Computed values

Within r2SCAN, an interstitial O2 molecule in amorphous InGaZnO4 of low density (5.24 g/cm³) (charge 0, as a triplet O2 molecule, with O bonded to no metal, and O bonded to no metal) (remark: a learned potential made the glass) is found to have a bond length d(O-O) of 1.205 angstrom, a maximum harmonic wavenumber ν̃_max of the defect atoms, host held fixed of 1618 cm^-1 and a mean QTAIM charge of those O atoms of -0.01 e.